Calculated properties

| formula | symmetry | case | method | result |
|---|---|---|---|---|
| CsInHf₂O₆ (cesium indium hafnium oxide) | #2 | (001) slab | r²SCAN+rVV10 | ionization potential (IP) 4.31 eV |
| magnesium aluminum oxide spinel | - | ion: Cu, by: interstitial, directions: 1 | r²SCAN (on a learned potential's structures, which DFT didn't relax again where its forces were small, with any size correction from that potential's own relaxations) | Cu interstitial migration energy Em 0.12 eV |